At the HSE12s level, In3Ga2AlN6 (P3m1) shows a theoretical lowest direct band-gap energy E_dir of 1.365 eV.